According to r²SCAN, against HSE06's band edges, a H interstitial in monoclinic CuZn2GaTe4 (Pc, No. 7) has a donor level below the CBM of 0.90 eV, an acceptor level position above Ev of 0.67 eV, an ionisation energy of the defect's deepest level with respect to the closer band edge of 0.67 eV and an E_f(H_i⁺, EF = E_VBM) of 1.29 eV. At the r²SCAN level, a (0001)-oriented surface of trigonal K7AgV8Te8O48 (P-3, No. 147) shows a specific surface energy of 0.36 J m-2.